{"formula": "cobalt monosilicide", "sg": "P2₁3", "case": "V_Si–C complex", "xc": "RPBE on rescaled r²SCAN geometries", "remark": "not checked against measurements", "base-10 logarithm of the number of vacancies per host atom needed to bind half of the carbon atoms at 100 °C": -37.7, "base-10 logarithm of the number of vacancies per host atom needed to bind half of the carbon atoms at 400 °C": -21.1, "base-10 logarithm of the number of vacancies per host atom needed to bind half of the carbon atoms at 800 °C": -13.4}
{"formula": "iron", "sg": "Im3̄m", "case": "C–vacancy complex, ferromagnetic", "xc": "PBEsol on rescaled RPBE geometries", "remark": "not checked against measurements", "base-10 logarithm of the number of vacancies per host atom needed to bind half of the carbon atoms at 100 °C": -14.3, "base-10 logarithm of the number of vacancies per host atom needed to bind half of the carbon atoms at 400 °C": -8.2, "base-10 logarithm of the number of vacancies per host atom needed to bind half of the carbon atoms at 800 °C": -5.3}
{"formula": "platinum dialuminide", "sg": "Fm3̄m", "case": "V_Al–C complex", "xc": "r2SCAN", "remark": "not checked against measurements; a lower, broken-up form of the interstitial isn't counted", "base-10 logarithm of the number of vacancies per host atom needed to bind half of the carbon atoms at 100 °C": -15.3, "base-10 logarithm of the number of vacancies per host atom needed to bind half of the carbon atoms at 400 °C": -8.9, "base-10 logarithm of the number of vacancies per host atom needed to bind half of the carbon atoms at 800 °C": -6.0}